DFT results

Formula & Symmetry & Method & Real part of the relative permittivity at 633 nm & Imaginary dielectric function ε2(633 nm) \\
\hline
tetragonal Sc-Ni-Pd compound Sc5NiPd4 & P4/mmm & r²SCAN & -4.0 & 6.9 \\
PdCuZn3 & Pnma & r²SCAN & -14 & 5.7 \\
tetragonal V-Cr-Mn compound V5Cr4Mn & P4/mmm & r²SCAN & 17 & 23 \\
RhAu6Zn12 & R-3m & r²SCAN & -12 & 30 \\